rock-salt YN in Fm-3m, neutral N vacancy, 32-atom cell by LDA (remark: doubtful) => net magnetic moment of the simulation cell (spin only) 0.005 μ_B, largest local spin magnetic moment μ_spin 0.000 μ_B
Ga₂NP in P3m1, point defect C_N, 11.1% C by PBEsol => lattice constant a 3.479 angstrom, lattice constant c 5.896 angstrom, doped-site bond distance d_avg, averaged over the 4 nearest neighbours 2.021 angstrom, relative change in volume per atom -0.405 %
hcp Ag in P63/mmc, (10-10) surface, 4.9 Å film by PBE (remark: doubtful: it includes the strain energy of another functional's geometry) => γ_surf 0.72 J m⁻²; vs experimental value: Ag (Fm-3m): mean surface energy 1.13 J/m²
Fe2SeTe in Pmmn, (100) surface, 7.8 Å film by PBE => work function Φ 4.43 eV